HSE06 (relaxed in HSE06) gives a single absorbed water molecule in amorphous InGaZnO₄ (as H2O or 2 OH) (at a site beside a void where it rests at charge 0 as two hydroxyls, with O bonded to Zn at 1.92 Å, In at 2.11 Å, Zn at 2.24 Å, and O bonded to Ga at 1.96 Å, Zn at 2.17 Å, Ga at 2.20 Å) (remark: a learned potential made the glass; not checked against measurements, and a related check on crystals missed; one site in one model) an E_2OH − E_molecule of -0.45 eV.
r2SCAN predicts that one added water molecule (whole or as two hydroxyls) in amorphous Ga-Zn oxide (Ga:Zn = 1:1) (at a site beside a void where it rests at charge 0 as two hydroxyls, with O bonded to Zn at 1.93 Å, Zn at 2.00 Å, Zn at 2.10 Å, and O bonded to Zn at 1.90 Å) (remark: a learned potential made the glass; not checked against measurements, and a related check on crystals missed; one site in one model) has an E_2OH − E_molecule of -0.02 eV.
HSE06 (relaxed in HSE06) gives one added water molecule (whole or as two hydroxyls) in amorphous In-Zn oxide (In:Zn = 2:1) (at a site beside a void where it rests at charge 0 as two hydroxyls, with O bonded to Zn at 1.99 Å, In at 2.29 Å, In at 2.33 Å, and O bonded to Zn at 1.94 Å, Zn at 2.06 Å, In at 2.37 Å) (remark: a learned potential made the glass; not checked against measurements, and a related check on crystals missed; one site in one model; includes a lasting rearrangement of the glass) an E_2OH − E_molecule of -0.84 eV.
HISS predicts that one added water molecule (whole or as two hydroxyls) in amorphous In-Ga-Zn oxide (In:Ga:Zn = 1:3:2) (at a site beside a void where it rests at charge 0 as two hydroxyls, with O bonded to Zn at 1.94 Å, In at 2.14 Å, Zn at 2.39 Å, and O bonded to Zn at 2.04 Å, In at 2.18 Å, In at 2.42 Å) (remark: a learned potential made the glass; not checked against measurements, and a related check on crystals missed; one site in one model) has an E_2OH − E_molecule of -0.60 eV.
HSE06 predicts that one added water molecule (whole or as two hydroxyls) in amorphous In-Zn oxide (In:Zn = 5:1) (at a site beside a void where it rests at charge 0 as two hydroxyls, with O bonded to In at 2.23 Å, In at 2.32 Å, In at 2.50 Å, and O bonded to In at 2.14 Å, In at 2.31 Å, In at 2.41 Å) (remark: a learned potential made the glass; not checked against measurements, and a related check on crystals missed; one site in one model) has an E_2OH − E_molecule of -0.34 eV.
HSE06 predicts that one extra H2O molecule (intact or dissociated into two OH groups) in amorphous In-Ga-Zn-O (In:Ga:Zn = 4:2:3) (at a site beside a void where it rests at charge 0 as two hydroxyls, with O bonded to In at 2.19 Å, In at 2.19 Å, Ga at 2.29 Å, and O bonded to In at 2.13 Å, In at 2.16 Å) (remark: a learned potential made the glass; not checked against measurements, and a related check on crystals missed; one site in one model) has an E_2OH − E_molecule of -0.22 eV.
DD-PBE0 gives one extra H2O molecule (intact or dissociated into two OH groups) in amorphous In-Ga-Zn-O (In:Ga:Zn = 2:1:1) (at a site beside a void where it rests at charge 0 as two hydroxyls, with O bonded to Zn at 2.07 Å, In at 2.16 Å, In at 2.55 Å, and O bonded to Zn at 1.99 Å, In at 2.10 Å) (remark: a learned potential made the glass; not checked against measurements, and a related check on crystals missed; one site in one model; includes a lasting rearrangement of the glass) an E_2OH − E_molecule of -0.70 eV.
r2SCAN predicts that one extra H2O molecule (intact or dissociated into two OH groups) in amorphous In-Ga-Zn-O (In:Ga:Zn = 2:1:3) (at a site beside a void where it rests at charge 0 as two hydroxyls, with O bonded to Zn at 1.92 Å, Zn at 2.01 Å, In at 2.25 Å, and O bonded to Zn at 1.92 Å, Zn at 2.06 Å, Zn at 2.20 Å) (remark: a learned potential made the glass; not checked against measurements, and a related check on crystals missed; one site in one model) has an E_2OH − E_molecule of -0.33 eV.